{"formula": "Cr3Si-type Nb3Rh", "case": "ε_biax = -1.6% in the (001) plane", "xc": "WC", "density of states N(E) averaged over approximately EF ± 0.2 eV [states/eV per atom]": 0.798}
{"formula": "VOCl", "sg": "Pmmn", "case": "-1.6% biaxial strain in the (001) plane", "xc": "DFT (LDA)", "density of states N(E) averaged over approximately EF ± 0.2 eV [states/eV per atom]": 1.038, "spin polarization near the Fermi level [%]": 100, "maximum site-projected spin moment [μB]": 1.794, "experimental value": "unstrained VOCl (orthorhombic, Pmmn): ordered moment = 1.48 μB (for V, 4 K)"}